Computed values

the rhombohedral Ga5N2P2Sb(11-20) surface (R3m, #160) (7.3 Å slab) was studied in HISS+SOC, where its calculated lowest direct band-gap energy E_dir equals 0.855 eV. Within HSE, the P_N defect (next to 2 In, 2 Sc and 2 Y) in monoclinic YSc4In3N8 (C2/m, #12) (1-in-16 replacement) (remark: doubtful: the cell isn't fully relaxed) is found to have a substitution energy E_sub of 2.8 eV.